First-principles data

Within r²SCAN, cascandite (CaScSi3O8(OH)) is found to have an E_hull of 0.0 meV per atom, an E_coh of 6.27 eV/atom and a D_calc of 3.02 g/cm3.